{"compound": "CdGaAsS", "space_group": "Pca21, No. 29", "system": "temperature: 300", "method": "r²SCAN", "lattice thermal conductivity along the c axis at 300 K (BTE, r2SCAN) [W/m·K]": 8.96}
{"compound": "Cu2ZnSiSeS3", "space_group": "Pc", "system": "temperature: 300", "method": "r²SCAN", "lattice thermal conductivity along the c axis at 300 K (BTE, r2SCAN) [W/m·K]": 5.99}